- YRu₃B₂ in P6/mmm: r2SCAN volumetric mass density 8.76 g/cm3, energy relative to competing phases 9 meV atom⁻¹, cohesion energy 6.40 eV atom⁻¹, N(EF) 0.60 per eV per atom
- VGe₂ in P6₂22: r2SCAN volumetric mass density 7.51 g/cm3, energy relative to competing phases 94 meV atom⁻¹, cohesion energy 4.26 eV atom⁻¹, N(EF) 0.38 per eV per atom
- BiAlS₂ in P2₁: r2SCAN volumetric mass density 4.90 g/cm3, energy relative to competing phases 105 meV atom⁻¹, cohesion energy 3.75 eV atom⁻¹
- double perovskite Sr₂ScSbO₆ in P2₁/c: r2SCAN volumetric mass density 5.58 g/cm3, energy relative to competing phases -94 meV atom⁻¹, cohesion energy 5.69 eV atom⁻¹; vs experimental value: Sr2ScSbO6 (tetragonal): density = 5.49 g/cm³